Within r2SCAN meta-GGA, the (100) surface of BaMg2As2 in I4/mmm (12.9 Å film) is found to have an ionization potential of 4.0 eV. Within r2SCAN meta-GGA, Al2SiGeO6 in No. 157 is found to have a bulk modulus of 154 GPa. Within HSE06 hybrid DFT, BaLaAgS3 (010) in No. 11 (slab thickness = 8.5 Å) is found to have a computed smallest direct gap of 2.880 eV. Within SevenNet-0 (machine-learned potential), TaTiCoRu5 in Pm is found to have a transverse speed of sound in a polycrystal of 1.786 km/s and an elastic Debye temperature of 248.9 K.